Calculated properties

silicon atom jump along Si(0)–Si(III)–O at entry 25 (2.37 Å Si–Si bond, 141° Si–O–Si angle) of a rough interface between Si(001) and SiO2 by HSE06 -> formation energy with respect to the atom in crystalline silicon 3.50 eV, E_final − E_initial for the jump 0.0427 eV, migration barrier E_m 1.55 eV
oxygen on a monolayer of V on Rh on Ir(111) at +1% strain by the mean of r²SCAN and BEEF-vdW -> adsorption energy of atomic oxygen at 1/4 monolayer coverage -5.85 eV, ΔWF at 1/4 ML coverage -0.12 eV, energy of interchanging the first and second layers of the O-covered surface 0.73 eV atom⁻¹
As for Si in plane 2 (site 1, with 4 Si as neighbours) at a contact of amorphous Ti0.50Si0.50 on Si, sample 15 by a tunnelling model on r²SCAN (VASP, relaxed, force limit: 0.01) -> log₁₀(ρ_c in Ω·cm²) -9.32
O adsorbed on monolayer Hf on Sc(0001) by PET-MAD (a learned potential) -> adsorption energy of atomic oxygen at 1/4 monolayer coverage -7.51 eV, oxygen adsorption energy for the coverage step from 1/4 to 1/2 ML -6.99 eV, adsorption energy of oxygen on increasing the coverage from 1/2 to 1 ML -6.51 eV, vertical vibrational frequency of oxygen at a coverage of 1/4 monolayer 454 1/cm
B for Si in plane 1 (site 2, with 2 Ti, 2 Ge and 2 Si as neighbours) at a contact of amorphous Ti0.33(Si,Ge)0.67 on Si0.5Ge0.5, sample 4 by PET-MAD (a learned potential, unrelaxed) -> impurity segregation energy from the bulk -0.138 eV
(10-13) Ru GB with C solute in interstitial void 1 by LDA (SIESTA, on a learned potential's structure, single-ζ) -> RA product 0.3639 fΩ m²
Sb diffusion via the Si²⁺-O-Si⁴⁺ pathway (across 26, ∠Si-O-Si = 159°) at the rough SiO2/Si(001) interface by PET-MAD (a learned potential) -> formation energy with respect to the atom in crystalline silicon 3.09 eV, migration barrier E_m 0.877 eV
Σ19(331) cobalt grain boundary containing an interstitial fluorine impurity at site 1 by r²SCAN (our DFT code, grain ang: 14, mesh ang: 32, relaxed ang: 10) -> energy of segregation per defect -2.39 eV, grain boundary excess energy -1.48 J m-2
Al(CH3) insertion into H3Si-OSiH3 by MP2 (Psi4) -> binding energy (BE) of the intermediate complex 14.03 kJ/mol, barrier to insertion 15.97 kJ/mol, energy change of the reaction -175.67 kJ/mol
atomic oxygen on an Al monolayer on Ag/Al(111) at a strain of +2% by PET-MAD (a learned potential) -> adsorption energy of atomic oxygen at 1/4 monolayer coverage -5.34 eV, oxygen adsorption energy for the coverage step from 1/4 to 1/2 ML -5.88 eV, adsorption energy of oxygen on increasing the coverage from 1/2 to 1 ML -6.54 eV, vertical vibrational frequency of oxygen at a coverage of 1/4 monolayer 384 1/cm
tin replacing silicon at site 1 (surrounded by 3 Ti and 3 Si) in atomic plane 1 of sample 7 of an amorphous Ti0.50Si0.50 contact on silicon by HSE06 + spin-orbit coupling -> impurity segregation energy from the bulk -0.297 eV, change in electron Schottky barrier height 0.00506 eV
Ga_Ge in the amorphous layer of the a-Ti0.50(Si,Ge)0.50/Si0.5Ge0.5 contact (sample 13, site 1, neighbors: 5 Ti + 1 Ge) by r²SCAN (VASP, relaxed) -> impurity segregation energy from the bulk -0.609 eV, change in electron Schottky barrier height -0.0954 eV, added volume ΔV from the dopant -1.95 Å³
P_Si at the a-Ti0.50Si0.50/Si contact (plane 4, site 1, 4 Si neighbours, sample 3) by PET-MAD (a learned potential, unrelaxed) -> impurity segregation energy from the bulk 0.208 eV
the insertion of CBr2 into H3C-SnH3 by CCSD(T) at the basis limit -> barrier to insertion 36.67 kJ/mol, energy change of the reaction -300.60 kJ/mol, triplet energy of the inserting species relative to its singlet 75.66 kJ/mol
oxygen on a monolayer of Tc on Re on Pd(111) by r²SCAN (our DFT code, free layers: 2, k points: 12, layers: 4, spin orbit: False) -> adsorption energy of atomic oxygen at 1/4 monolayer coverage -3.86 eV, oxygen adsorption energy for the coverage step from 1/4 to 1/2 ML -3.60 eV, adsorption energy of oxygen on increasing the coverage from 1/2 to 1 ML -2.91 eV, ΔWF at 1/4 ML coverage 0.27 eV, vertical vibrational frequency of oxygen at a coverage of 1/4 monolayer 513 1/cm
Ge hopping along Si⁰-Ge(for Si³⁺)-O at a Si(110)/SiO2 interface, model D (entry 1: Si-Si 2.29 Å, Si-O-Si 115°) by PET-MAD (a learned potential) -> formation energy with respect to the atom in crystalline silicon 4.70 eV, E_final − E_initial for the jump -1.07 eV
insertion reaction SnHF + H3Si–F → H3Si–SnHF–F by OrbMol (a learned potential, on PBE0 structures) -> binding energy (BE) of the intermediate complex 34.92 kJ/mol, barrier to insertion 109.67 kJ/mol, energy change of the reaction 24.59 kJ/mol
B jump along Si(0)-Si(+1)-O (entry 27, Si-Si distance 2.35 Å, Si-O-Si angle 141°) in model A of the Si(001)-SiO2 interface with a net charge of +1 by HSE06 (remark: the structure didn't stay intact) -> form. energy (ref. atom in c-Si and same-charge host) 2.08 eV, E_final − E_initial for the jump -2.00 eV, migration barrier E_m 0.896 eV
O/Tc(1 ML)/Pt(111) (ε = +2%) by PET-MAD (a learned potential) -> adsorption energy of atomic oxygen at 1/4 monolayer coverage -4.99 eV, oxygen adsorption energy for the coverage step from 1/4 to 1/2 ML -4.55 eV, adsorption energy of oxygen on increasing the coverage from 1/2 to 1 ML -3.84 eV, vertical vibrational frequency of oxygen at a coverage of 1/4 monolayer 489 1/cm
(10-14) grain boundary in Ru with its roomy atom taken out and S for its tight atom by PET-MAD (a learned potential) -> energy of segregation per defect -1.15 eV, grain boundary excess energy 1.52 J m-2, GB expansion e_GB 1.03 Å
Σ5(310) tilt boundary in copper with carbon occupying interstice 2, the large-volume host atom replaced by sulfur and the small-volume host atom removed by r²SCAN (our DFT code, relaxing) -> energy of segregation per defect -0.815 eV, grain boundary excess energy -0.0539 J m-2, GB expansion e_GB 1.40 Å, RA product 0.9333 fΩ m²
a Σ5(310) grain boundary in Mo with C in hole 1 and C in hole 2, in a 2-fold cell by r2SCAN -> energy of segregation per defect -2.04 eV, grain boundary excess energy -0.236 J m-2, GB expansion e_GB 0.596 Å
Si migration along the Si⁰–Sn–O pathway (Sn substituted for Si³⁺) at the Si(110)/SiO2 interface (model D, entry 7, Si–Si distance 2.23 Å, Si–O–Si angle 127°) by PET-MAD (a learned potential) -> E_final − E_initial for the jump 1.47 eV, migration barrier E_m 2.17 eV
As_Si at the a-Mo0.33Si0.67/Si contact (plane 2, site 4, 4 Si neighbours, sample 2) by a tunnelling model on r²SCAN (VASP, relaxed) -> log₁₀(ρ_c in Ω·cm²) -9.25